Within r2SCAN, an In atom (bonded to 6 O; to 5 O without the defect; 3.42 Å from the defect) at an O vacancy holding two H (charge 0; as two H on metals; the missing O was bonded to 2 In and 2 Zn; nearest metals In at 1.9 Å, In at 2.2 Å, Zn at 2.3 Å, Zn at 2.3 Å and Ga at 3.4 Å) in amorphous InGaZnO4 with a low mass density of 5.24 g cm⁻³ (remark: such values missed their lab check, which had only other elements; a learned potential made the glass; the sign means little, as η is near 1) is found to have an indium-115 quadrupolar coupling C_Q of 226 MHz and a quadrupolar asymmetry parameter η_Q of 0.91.